DFT results

compound & space group & system & method & result \\
\hline
Mn(H₂PO₃)(H₂PO₂) & Cc, #9 & (201̄)-oriented surface & r²SCAN+U+rVV10 & surface energy 0.3 J/m² \\
Sc₃TiAs₄ & Cmmm, #65 & - & r²SCAN & density 5.12 g/cm³; energy above competing phases 32 meV/atom; cohesive energy 4.96 eV/atom; states at Fermi level 0.32 per eV per atom \\
Si₄O₇Te & P6̄2c, #190 & - & HSE06 & computed band gap 3.7 eV \\
Nb₂PdS₄ & R3̄m, #166 & - & r²SCAN+rVV10 & formation energy -1.0 eV per atom \\
K₂MgNiSi₂O₇ & P312, #149 & - & r²SCAN+U & shear modulus 80 GPa; Young's modulus 200 GPa \\
V₃Ni₁₀Cu₅Pb₂ & Amm2, #38 & - & r²SCAN & computed band gap 0.0 eV \\
IrGe & Pnma, #62 & hydrogen interstitial defect (Hᵢ) & r²SCAN & binding energy of one added H atom -0.46 eV; volume that one added H atom takes up 2.8 Å³; change of the cell's net moment with one H atom added 0.00 μB \\
Zn₄Ta₂O₉ & P3̄c1, #165 & - & HSEsol & computed band gap 4.8 eV \\